We ran RPA@r²SCAN on MoPd [Pmma] and found that its energy of formation is -0.06 eV per atom.